Simulation summary

Compound  Space group  Theory  Formation energy per atom [eV per atom]
intermetallic PtZn3  I4/mmm  r²SCAN  -0.43